First-principles data

compound, space group, system, method, calculated minimum direct band gap [eV]
BaCl2, -, "(110)-cut slab, thickness of about 10 Å, with substitution of the outermost Ba by Pb", HSE06@PBE, 5.039
Al2NP, #156, "(11-20) facet, 8.7 Å thick layer", PBE+D3(BJ), 1.121